[HISS] an O vacancy in amorphous In-Sn-Zn oxide (In:Sn:Zn = 4:1:1), Fermi level at the conduction band minimum, against ½O2 (remark: a learned potential made the glass; not checked against measurements; some of its traps are shallow in r2SCAN, and may ionise in a larger cell; at some sites another trap is over 1 eV lower): standard deviation of the formation energy over sites, charge state 0 = 0.65 eV
[HISS] interstitial Cl in amorphous In-Ga oxide (In:Ga = 1:5), Fermi level at the conduction band minimum, against ½Cl2 (remark: a learned potential made the glass; not checked against measurements): standard deviation of the formation energy over sites, charge state -1 = 0.47 eV
[HISS] an O vacancy holding one H in amorphous In-Nb oxide (In:Nb = 5:1), Fermi level at the conduction band minimum, against ½O2 and ½H2 (remark: a learned potential made the glass; not checked against measurements; single trapped electrons weren't searched, and may be lower in hybrids): standard deviation of the formation energy over sites, charge state +1 = 0.17 eV
[HSE06 (relaxed in HSE06)] a-In-Ga-Zn-O (In:Ga:Zn = 5:1:6) containing an Cl_i defect, EF at the CBM, referenced to ½Cl2 (remark: a learned potential made the glass; not checked against measurements): standard deviation of the formation energy over sites, charge state -1 = 0.28 eV
[DFT-HSE06] interstitial H in amorphous In-Mg-Zn oxide (In:Mg:Zn = 3:1:2), Fermi level at the conduction band minimum, against ½H2 (remark: a learned potential made the glass; not checked against measurements): standard deviation of the formation energy over sites, charge state +1 = 0.25 eV, standard deviation σ of the site-resolved formation energies at charge -1 (hydridic H only at charge -1) = 0.32 eV
[DFT-HSE06] O interstitial in amorphous In-Ga-O (In:Ga = 1:2), EF at the CBM, referenced to ½O2 (remark: a learned potential made the glass; not checked against measurements, and a related check on crystals missed): standard deviation of the formation energy over sites, charge state -2 = 0.29 eV
[HISS] missing oxygen atom in amorphous In-Ga-Mg oxide with In, Ga and Mg in the atomic ratio 1:1:1, EF at the CBM, referenced to ½O2 (remark: a learned potential made the glass; not checked against measurements; at some sites another trap is over 1 eV lower): standard deviation of the formation energy over sites, charge state 0 = 0.48 eV
[DFT-r2SCAN] oxygen vacancy in amorphous In–Si–O (In:Si = 14:1), EF at the CBM, referenced to ½O2 (remark: a learned potential made the glass; not checked against measurements; some of its traps are shallow in r2SCAN, and may ionise in a larger cell): standard deviation of the formation energy over sites, charge state 0 = 0.67 eV
[DD-PBE0] H_O (one H in an O vacancy) in amorphous In2O3, modelled in 150-atom cells, EF = EC, with ½O2 and ½H2 as reference states (remark: a learned potential made the glass; not checked against measurements): standard deviation of the formation energy over sites, charge state +1 = 0.28 eV
[DFT-HSE06] oxygen vacancy in amorphous In–La–O (In:La = 5:1), EF at the CBM, referenced to ½O2 (remark: a learned potential made the glass; not checked against measurements): standard deviation of the formation energy over sites, charge state +2 = 0.53 eV
[HSE06 (relaxed in HSE06)] interstitial H in amorphous In-Ga-Sn oxide (In:Ga:Sn = 4:1:1), Fermi level at the conduction band minimum, against ½H2 (remark: a learned potential made the glass; not checked against measurements): standard deviation of the formation energy over sites, charge state +1 = 0.25 eV, standard deviation σ of the site-resolved formation energies at charge -1 (hydridic H only at charge -1) = 0.38 eV
[DFT-HSE06] fluorine substituting for oxygen in amorphous gallium zinc oxide with Ga:Zn = 5:1, EF = EC, with ½F2 and ½O2 as reference states (remark: a learned potential made the glass; not checked against measurements): standard deviation of the formation energy over sites, charge state +1 = 0.40 eV, standard deviation of the formation energy over sites, charge state -1 = 0.42 eV